DFT results

Zr2MoAu in P4/mmm | AM05 | formation energy from the elements -0.35 eV per atom
Ga2C in P-3m1 | RPA@r2SCAN | formation energy from the elements 0.52 eV per atom
YGaN₂ in P4̄m2, tetragonal | PBEsol | formation energy from the elements -0.90 eV per atom
LaRhP in P-6m2 | RPA@r2SCAN | formation energy from the elements -1.19 eV per atom
Ti4MoWAl6 in C2/m | LDA (remark: doubtful: it includes the strain energy of another functional's geometry) | formation energy from the elements -0.32 eV per atom
LaScGa₂ in P4/mmm, tetragonal | PBEsol | formation energy from the elements -0.61 eV per atom
PtPdSi in F-43m | RPA@r2SCAN | formation energy from the elements -0.63 eV per atom
Cd3Ga2 in P-3m1 | MS-B86bl | formation energy from the elements 0.11 eV per atom
HfSH₂ in R3̄m, rhombohedral | PET-OMAD-S+D3(BJ) (machine-learned potential) | formation energy from the elements -0.96 eV per atom
ordered K₀.₅Na₀.₅InBr₂ in P2/m, monoclinic | r2SCAN | formation energy from the elements -1.37 eV per atom
IrRuGe₄ in P4/mmm, tetragonal | MACE-MPA-0 (machine-learned potential) | formation energy from the elements -0.16 eV per atom
YScAlN₃ in C2/m, monoclinic | MACE-MPA-0 (machine-learned potential) | formation energy from the elements -1.48 eV per atom
KIrS2 in P-3m1 | optB88-vdW | formation energy from the elements -0.96 eV per atom
MgAlGaO₄ in Imma, orthorhombic | LDA (remark: doubtful: it includes the strain energy of another functional's geometry) | formation energy from the elements -2.98 eV per atom
TiMoGe in P4/nmm, tetragonal | r2SCAN | formation energy from the elements -0.19 eV per atom
ordered In₀.₂Ga₀.₈P₀.₈Sb₀.₂ in R3m, rhombohedral | PBEsol+D3(BJ) (remark: doubtful: it includes the strain energy of another functional's geometry) | formation energy from the elements -0.21 eV per atom